Simulation summary

crystal	space group	system	theory	remark	result
In2CuSn	Fm-3m	at 4 GPa	optB88-vdW	-	electronic density of states near the Fermi level (within about 0.2 eV) 0.525 states/eV per atom
Bi1 Cl6 Mg1 Rb1	P312, no. 149	-	AK13	-	extinction coefficient at 193 nm 1.589; long-wavelength refractive index n_∞ averaged over polarisation directions 1.573; refractive index difference n_e − n_o -0.111
Ru7 Ti2	Fmmm, no. 69	uniaxial strain ∥ [001]: +1%	r2SCAN	-	longest center-to-vertex distance in the Ti coordination polyhedron 3.216 angstrom; avg. transverse strain ε_T -0.336 %
Pt1 W3	Pm-3n, no. 223	+1% biaxial strain parallel to (001)	PBEsol	-	electronic density of states near the Fermi level (within about 0.2 eV) 0.913 states/eV per atom; energy relative to the unstrained structure 6.479 meV per atom; average of the two in-plane principal stresses (tension taken as positive) 6.607 GPa
O4 Ta1 Y1	Cmc2_1, no. 36	uniaxial strain ∥ [001]: +3%	r2SCAN	-	energy relative to the unstrained structure 7.304 meV per atom; uniaxial normal stress (compression negative) 6.028 GPa
Hf3 S1 Se3 Te2	P3m1, no. 156	-	rev-vdW-DF2	-	E_form -1.22 eV/atom
RbKMg2BiSb	Amm2	-	SevenNet-0 (machine-learned potential)	-	E_form -0.54 eV/atom
Mo1 Pt1 Ti2	P4/mmm, no. 123	-	optB88-vdW	doubtful	Fermi velocity averaged over the Fermi surface 3.108 10⁵ m/s
Cd5 Hg2 S1 Te6	Cm, no. 8	-	r2SCAN	-	mean first-shell distance at the Hg site 2.791 angstrom
Li1 O2 Sc1	R-3m, no. 166	-	PBEsol+U	-	mean atomic volume 12.3 A^3/atom
C11b Cr2Al	-	uniaxial strain ∥ [001]: +1.5%	TM	-	electronic density of states near the Fermi level (within about 0.2 eV) 0.830 states/eV per atom; Fermi velocity averaged over the Fermi surface 2.850 10⁵ m/s; energy relative to the unstrained structure 2.003 meV per atom; uniaxial normal stress (compression negative) 3.542 GPa
TaNbSe	P4mm	-	N12-SX	-	calculated band gap 0.00 eV